First-principles data

Crystal, Symmetry, System, Method, Result, measured
rutile MgF2, P42/mnm, at 5 GPa, DFT-r2SCAN, cell length a 4.537 Å; unit cell dimension c 3.000 Å; density 3.351 g/cm^3; mean NN distance 1.939 Å; shortest Mg–X distance (X in the first shell) 1.939 Å; maximum first-shell bond length around magnesium 1.965 Å, "MgF2 (rutile, P42/mnm) at ambient pressure: a = 4.64, c = 3.06 Å; MgF2 (sellaite, P42/mnm) at ambient pressure: density 3.18 g/cm³"
ordered Mg0.5Zn0.5GeSb2, "I-4, No. 82", -, DFT-PBEsol, cell length a 6.234 Å; unit cell dimension c 12.21 Å; density 5.052 g/cm^3; mean NN distance 2.662 Å, -
Pb2ZrTiO6, I4/m, -1.2% biaxial strain in the (001) plane, DFT-PBEsol, cell length a 5.584 Å; unit cell dimension c 8.195 Å; density 8.441 g/cm^3; mean NN distance 2.099 Å; shortest Pb–X distance (X in the first shell) 2.608 Å; maximum first-shell bond length around lead 3.107 Å, -
scandium thallium molybdenum oxide (ScTlMo2O8), "P-3m1, No. 164", -1.2% axial strain in the [0001] direction, DFT-PBEsol, cell length a 5.821 Å; unit cell dimension c 7.258 Å; density 4.438 g/cm^3; mean NN distance 1.883 Å; shortest Mo–X distance (X in the first shell) 1.725 Å; maximum first-shell bond length around molybdenum 1.783 Å, -
Cd5HgSe3Te3, "Cm, No. 8", -, DFT-PBEsol, cell length a 7.717 Å; lattice constant b 13.36 Å; unit cell dimension c 7.722 Å; density 6.114 g/cm^3; mean NN distance 2.682 Å; β (conventional cell) 109.5 °, -
ordered Hf0.75Ti0.25O2, "P4/mmm, No. 123", at 20 GPa, DFT-PBE, cell length a 3.481 Å; unit cell dimension c 9.850 Å; density 9.897 g/cm^3; mean NN distance 2.124 Å; shortest Ti–X distance (X in the first shell) 2.096 Å; maximum first-shell bond length around titanium 2.096 Å, -
gallium aluminum oxide (GaAlO3), "R32, No. 155", biaxially strained by -1% in the (0001) plane, DFT-PBEsol, cell length a 4.847 Å; unit cell dimension c 13.32 Å; density 5.318 g/cm^3; mean NN distance 1.888 Å; shortest Al–X distance (X in the first shell) 1.865 Å; maximum first-shell bond length around aluminum 1.975 Å, -
WPCl, "P-6m2, No. 187", at 2 GPa, PBE+D3(BJ), cell length a 2.992 Å; unit cell dimension c 12.69 Å; density 8.448 g/cm^3; mean NN distance 2.495 Å; shortest P–X distance (X in the first shell) 2.476 Å; maximum first-shell bond length around phosphorus 2.476 Å, -
strontium lead titanium sulfide (SrPbTi2S6), "P4/mmm, No. 123", at 3 GPa, DFT-PBEsol, cell length a 4.656 Å; unit cell dimension c 9.326 Å; density 4.787 g/cm^3; mean NN distance 2.521 Å; shortest Pb–X distance (X in the first shell) 3.282 Å; maximum first-shell bond length around lead 3.292 Å, -
Y6Ni2Cd intermetallic, "Immm, No. 71", -, DFT-PBE, cell length a 9.330 Å; lattice constant b 9.714 Å; unit cell dimension c 10.11 Å, -
Pd4GeSi, P-6m2, at 6 GPa, DFT-PBE, cell length a 4.225 Å; unit cell dimension c 5.576 Å; density 10.14 g/cm^3; mean NN distance 2.543 Å, -
CuPt-ordered In2PAs, R3m, -, DFT-PBEsol, cell length a 4.229 Å; unit cell dimension c 20.74 Å; density 5.202 g/cm^3; mean NN distance 2.570 Å, -
ordered In1.5Al0.5NSb, "Pmm2, No. 25", -0.8% axial strain in the [010] direction, DFT-PBEsol, cell length a 3.299 Å; lattice constant b 4.255 Å; unit cell dimension c 12.47 Å; density 6.099 g/cm^3; mean NN distance 2.265 Å; shortest Sb–X distance (X in the first shell) 2.696 Å, -
lutetium scandium titanium oxide (LuScTi2O7), "C2, No. 5", -, DFT-r2SCAN, cell length a 6.491 Å; lattice constant b 9.087 Å; unit cell dimension c 5.202 Å; density 4.705 g/cm^3; mean NN distance 1.888 Å, -
V2S5, Cmmm, at 1.5 GPa, DFT-PBE, cell length a 4.589 Å; lattice constant b 14.63 Å; unit cell dimension c 4.490 Å; density 2.889 g/cm^3; mean NN distance 2.254 Å; shortest S–X distance (X in the first shell) 2.196 Å, V2S5 (phase not stated) at ambient pressure: density 3 g/cm³ (specific gravity)
Sc4InN5, R-3m, -, DFT-PBEsol, cell length a 3.194 Å; unit cell dimension c 38.80 Å; density 5.300 g/cm^3; mean NN distance 2.241 Å, -